Simulation summary

Q: What does r2SCAN+U give for ilmenite-type MnSnO3 (R-3, No. 148)?
A: The largest atom-resolved magnetic moment is 4.21 μB, the μ_0M_s is 0.00 T and the min(E_non-FM) − EFM is -13 meV per magnetic atom.